Compound, Symmetry, Method, Remark, Result
tetragonal La6Ag3N2, #139, r2SCAN, -, position of the reflectivity dip 480 nm; reflectivity at the bottom of the spectral dip 33 %
orthorhombic C10H4F2O2S, #62, r2SCAN+rVV10, -, V_zz at the O nucleus 17.2 ×10²¹ V/m²; asymmetry parameter of the electric field gradient at O 0.76; O NQCC (absolute value) 10.7 MHz; highest ν_NQR(O) 2.93 MHz; V_zz at the S nucleus 17.3 ×10²¹ V/m²; asymmetry parameter of the electric field gradient at S 0.69
monoclinic K2PaCl6, #12, r2SCAN+rVV10, -, effective mass of electrons 14.00 m_0
monoclinic Ni2Rh2IrPt2, #12, r2SCAN, -, μ_0M_s 0.51 T; degree of spin polarisation at the Fermi energy -6 %
tetragonal Sc3Pd12In, #123, r2SCAN, -, average QTAIM atomic volume of Sc 9.9 Å^3; average QTAIM atomic volume of Pd 17.3 Å^3; average QTAIM atomic volume of In 14.7 Å^3
cubic Ru2HfGe, #225, r2SCAN, -, rigidity modulus 112 GPa; modulus of elasticity in tension 290 GPa; Poisson ratio 0.29; density 12.5 g cm⁻³; bulk modulus 233 GPa; elastic anisotropy index Aᵁ 0.06
orthorhombic Mg2Ag5Al5, #47, r2SCAN, -, imaginary part of the dielectric constant due to interband transitions at 3 eV 13; imaginary part of the dielectric constant due to interband transitions at 5 eV 2.7
BaSr3Zn3, R-3m, r2SCAN, -, magnetization M 0.06 μB/atom
monoclinic Zr2Se3, #15, r2SCAN, -, incompressibility 79 GPa
monoclinic BaNi(PO4)2, #12, GW (G₀W₀@r2SCAN), -, computed direct band gap 2.55 eV; Z_VBM 0.68; Z(CBM) 0.67; computed band gap including spin-orbit coupling 2.09 eV; computed lowest direct bandgap including spin-orbit interaction 2.55 eV
NbMoS4, Pm, r2SCAN+rVV10, -, magnetization M 0.00 μB/atom
inverse trirutile V2WO6, -, r2SCAN+U, -, second-order elastic constant C11 309 GPa; second-order elastic constant C12 210 GPa; second-order elastic constant C13 157 GPa; second-order elastic constant C33 373 GPa; second-order elastic constant C44 87.1 GPa; second-order elastic constant C66 229 GPa
Er(SeO3)Cl, Pnma, r2SCAN, -, n(Er 5d) per atom summed over filled states 1.2; occupied Er 5d band centre relative to the VBM -2.71 eV; n(Se 4p) per atom summed over filled states 2.1; occupied Se 4p band centre relative to the VBM -4.57 eV; n(Cl 3p) per atom summed over filled states 5.5; occupied Cl 3p band centre relative to the VBM -1.15 eV
orthorhombic CaGa2Te4, #66, r2SCAN+rVV10, -, second-order elastic constant C44 7.4 GPa; second-order elastic constant C55 19.4 GPa; second-order elastic constant C66 22.7 GPa
trigonal Rb2KAs2Cl9, #150, r2SCAN+rVV10, -, K/μ 1.89; P-wave velocity V_P 3.26 km/s; shear wave velocity 1.81 km/s; average speed of sound 2.02 km/s; T_D 199 K; minimum lattice thermal conductivity κ_min 0.42 W/m-K
tetragonal TiAg3Zn12, #123, r2SCAN, -, plasma frequency ω_p 5.26 eV; r.m.s. Fermi speed 7.38 ×10⁵ m/s; ρ_0λ product 14.5 ×10⁻¹⁶ Ω m²; lowest free-carrier plasma energy 2.99 eV; largest intraband plasma frequency 6.09 eV; ρλ product along the best axis 11.2 ×10⁻¹⁶ Ω m²
tetragonal RbPdAsS4, #140, r2SCAN+rVV10 shifted to the HSE06 gap, -, refractive index n (λ → ∞) 2.15; ion-clamped dielectric constant 4.64; real part of the complex refractive index at 589 nm 2.27; Δn (long-wavelength limit) 0.440; birefringence value (Δn) at λ = 589 nm 0.543; Abbe coefficient 12
tetragonal MnAuZn2, #139, r2SCAN, -, "CIE 1976 lightness 77; CIELAB a* (+ red, − green) 3; colour coordinate b* 8; CIELAB chroma C* 8"
monoclinic Cs2RbHg3F12, #5, r2SCAN, -, magnetization M 0.00 μB/atom
orthorhombic CrFeB, #62, r2SCAN, -, V_zz at the B nucleus 0.29 ×10²¹ V/m²; asymmetry parameter of the electric field gradient at B 0.83; B NQCC (absolute value) 0.288 MHz; highest ν_NQR(B) 0.160 MHz
Li3Eu2NbN4, C2/c, r2SCAN shifted to the HSE06 gap, -, RI at 589 nm (vibration direction 8° from a) 3.09; refractive index at 589 nm approximately along c* 3.26; refractive index along the b axis at 589 nm 3.37
monoclinic Y4SnPSe2, #10, r2SCAN+rVV10, -, Y 4d partial density of states at the Fermi level per eV per Y atom 0.39; Sn 5s partial density of states at the Fermi level per eV per Sn atom 0.002; Sn 5p partial density of states at the Fermi level per eV per Sn atom 0.18; P 3p partial density of states at the Fermi level per eV per P atom 0.054; Se 4p partial density of states at the Fermi level per eV per Se atom 0.058
monoclinic Cs2Na2ThSe4, #12, r2SCAN+rVV10, -, Na NQCC (absolute value) 0.905 MHz; highest ν_NQR(Na) 0.461 MHz; V_zz at the Th nucleus 18.2 ×10²¹ V/m²; asymmetry parameter of the electric field gradient at Th 0.31; Th NQCC (absolute value) 1368 MHz; highest ν_NQR(Th) 403 MHz
cubic perovskite AgNiF3, #221, r2SCAN+U, -, NN Ni–F separation 1.97 Å; NN Ag–F separation 2.79 Å
Cs2ZnPH, P21/m, r2SCAN+rVV10 shifted to the HSE06 gap, -, "computed absorption threshold measured from the band-gap energy 0.01 eV; E_onset (direct absorption, α = 10/μm) 2.54 eV; α at 589 nm (direct transitions only) 0.00 per μm; theoretical maximum power conversion efficiency of a 0.5 μm thick solar cell from direct absorption 16.3 %"
Pd8InAl2, C2/m, r2SCAN, -, Al NQCC (absolute value) 3.55 MHz; highest ν_NQR(Al) 0.945 MHz
hexagonal Nb3NiAl3Ge2, #189, r2SCAN, -, unscreened Drude plasma energy 2.03 eV; minimum unscreened ħω_p over polarizations 1.85 eV; energy of the lowest plasmon mode 19.07 eV; solar absorptivity of the opaque material 44 %; T_vis of a 10 nm film 24 %; energy width ΔE of the hyperbolic window 0.00 eV
tetragonal PrCr4Al8, #139, r2SCAN, 4f moments left out, slope of ln(magnetic moment) vs. ln(volume) 0.90; bulk modulus 94.2 GPa
SrCaPt10, Pmmm, r2SCAN, -, formation energy -0.59 eV per atom
orthorhombic Ca2AgZn, #38, r2SCAN, -, mean Bader effective charge Q_B of Ca 1.33 e; mean Bader effective charge Q_B of Ag -1.49 e; mean Bader effective charge Q_B of Zn -1.17 e
monoclinic Sm2(C4O4)3·4H2O, #14, HSE06, 4f levels left out, computed direct band gap 4.09 eV
monoclinic MoNiIr, #11, r2SCAN, -, plasma frequency ω_p 4.23 eV; r.m.s. Fermi speed 3.52 ×10⁵ m/s; ρ_0λ product 10.5 ×10⁻¹⁶ Ω m²; lowest free-carrier plasma energy 3.69 eV; largest intraband plasma frequency 4.91 eV; ρλ product along the best axis 8.31 ×10⁻¹⁶ Ω m²